Formula  Symmetry  Method  Result
Al2 Co1 Ti8  Immm, No. 71  r2SCAN meta-GGA  cell volume per atom 16.4 Å³/atom
Lu1 O8 Rb1 S2  P2/c, No. 13  r2SCAN meta-GGA  occupation n_4p per Rb atom 6.0; Rb 4p-band center vs. VBM (occupied states) -7.79 eV; occupation n_5d per Lu atom 1.2; Lu 5d-band center vs. VBM (occupied states) -4.03 eV; occupation n_4f per Lu atom 14; Lu 4f-band center vs. VBM (occupied states) -1.93 eV
NiPt12Zn3  P4/mmm  r2SCAN meta-GGA  mean atoms-in-molecules (AIM) basin volume for Ni 9.9 Å3; mean atoms-in-molecules (AIM) basin volume for Pt 16.3 Å3; mean atoms-in-molecules (AIM) basin volume for Zn 9.7 Å3
GaBi  Fm-3m  r²SCAN+rVV10  interband ε$_{2}$ at 3 eV 4.3; interband ε$_{2}$ at 5 eV 1.3
Cs2 Cu1 O6 Se2  C2/m, No. 12  r2SCAN meta-GGA  density of states effective mass for electrons 12 m_0; effective conduction band density of states (300 K) 1.1e+21 cm⁻³; energy offset of the next same-spin conduction band 2.06 eV; valence-band hole effective mass 3.5 m_0; effective hole mass for density of states calculations 6.1 m_0; effective density of states in the valence band at room temperature 3.8e+20 cm⁻³
Cu1 Mg2 Si1  Amm2, No. 38  r2SCAN meta-GGA  average partial charge on magnesium by Bader partitioning 1.55 e; average partial charge on copper by Bader partitioning -1.45 e; average partial charge on silicon by Bader partitioning -1.65 e
NpSb (neptunium antimonide)  P4/mmm, No. 123  r²SCAN+rVV10  main component V$_{zz}$ of the EFG tensor at Sb 22.5 ×10²¹ V/m²; η of the EFG at Sb 0.10; absolute value of eQV_zz/h at the antimony nucleus 295 MHz; position of the highest-frequency peak in the antimony NQR spectrum 88.3 MHz
Al4 Y3 Zn2  C2/m, No. 12  r2SCAN meta-GGA  G-modulus 62.3 GPa; Young's modulus 147 GPa; Poisson's coefficient ν 0.18; D$_{calc}$ 4.50 g/cm^3; bulk modulus 74.7 GPa; universal anisotropy index (5G_V/G$_{R}$ + K$_{V}$/K$_{R}$ − 6) 0.65
β-MgPd3  Pm-3m  r2SCAN meta-GGA  mean atoms-in-molecules (AIM) basin volume for Mg 5.3 Å3; mean atoms-in-molecules (AIM) basin volume for Pd 18.5 Å3
B1 Ba1 F6 Rb1  P1, No. 1  r2SCAN meta-GGA  effective mass of holes in the [110] direction 4.2 m_0; effective mass of holes in the [1$\bar{1}$0] direction 7.8 m_0
LaFeRu  Imma  r2SCAN meta-GGA  DOS at the Fermi level 0.64 per eV per atom
Cs4Na2BiAs  P-6m2  r²SCAN+rVV10  calculated E$_{g}$ (direct) 0.53 eV; calculated band-gap energy (incl. SOC) 0.16 eV
Ag1 Au1 Na2 Te2  P$\bar{6}$m2, No. 187  r²SCAN+rVV10  cell volume per atom 25.7 Å³/atom
Mo1 Se6 Te2 W3  P$\bar{6}$m2, No. 187  r²SCAN+rVV10  splitting of the top two valence bands 1.11 eV
Be1 F3 In1  Pnma, No. 62  r2SCAN meta-GGA  splitting of the top two valence bands 0.06 eV
Li2 Rb1 Sb1  Pmmn, No. 59  r²SCAN+rVV10 shifted to the HSE06 gap  refractive index in the long-wavelength limit 2.47; ion-clamped dielectric constant 6.09; refractive index n (λ = 589 nm) 2.95; optical birefringence (λ → ∞) 0.029; Δn at 589 nm 0.219; direct absorption edge (α = 1 μm⁻¹) 1.95 eV
Eu1 F6 W1  C2/m, No. 12  HSE06 hybrid DFT  size of the largest magnetic moment inside any europium atomic sphere 6.66 μ_B; size of the largest magnetic moment inside any tungsten atomic sphere 1.02 μ_B
Bi1 In1 O6 Sn1  P4$_{2}$nm, No. 102  r2SCAN meta-GGA  main component V$_{zz}$ of the EFG tensor at Bi -11.7 ×10²¹ V/m²; η of the EFG at Bi 0.97; absolute value of eQV_zz/h at the bismuth nucleus 119 MHz; position of the highest-frequency peak in the bismuth NQR spectrum 18.2 MHz; main component V$_{zz}$ of the EFG tensor at In 6.64 ×10²¹ V/m²; η of the EFG at In 0.29
C2H5LiS  P21/c  r²SCAN+rVV10  second-order elastic constant C$_{44}$ 6.1 GPa; second-order elastic constant C$_{55}$ 3.9 GPa; second-order elastic constant C$_{66}$ 6.4 GPa; second-order elastic constant C$_{15}$ -0.6 GPa; second-order elastic constant C$_{25}$ -2.0 GPa; second-order elastic constant C$_{35}$ -3.5 GPa
C10H9Cl4N3Pt  P21/m  r²SCAN+rVV10 shifted to the HSE06 gap  refractive index in the long-wavelength limit 2.00; ion-clamped dielectric constant 4.00; refractive index n (λ = 589 nm) 2.10; optical birefringence (λ → ∞) 0.234; Δn at 589 nm 0.269; direct absorption edge (α = 1 μm⁻¹) 3.03 eV
As1 Cu1 Ga2 Se2  I$\bar{4}$m2, No. 119  r2SCAN meta-GGA  effective mass of holes in the a–b plane 0.51 m_0; effective mass of holes in the c direction 0.73 m_0
Ag2 Cd1 Mg2 Sc2 Tl1  P$\bar{4}$m2, No. 115  r2SCAN meta-GGA  ħω_p 4.49 eV; rms Fermi velocity ⟨v_F²⟩^(1/2) 7.01 ×10⁵ m/s; resistivity–mean free path product (ρλ) 18.0 ×10⁻¹⁶ Ω m²; minimum plasma frequency 4.27 eV; maximum Drude plasma frequency 4.59 eV; ρ × λ (best axis) 17.0 ×10⁻¹⁶ Ω m²
Cu1 Ga12 Mg3  P4/mmm, No. 123  r2SCAN meta-GGA  mean atoms-in-molecules (AIM) basin volume for Mg 6.2 Å3; mean atoms-in-molecules (AIM) basin volume for Cu 14.2 Å3; mean atoms-in-molecules (AIM) basin volume for Ga 20.2 Å3
Ag1 Ca5 Sn4  P4/mmm, No. 123  r2SCAN meta-GGA  shortest Ca–Ag distance 3.17 Å; shortest Ca–Sn distance 3.30 Å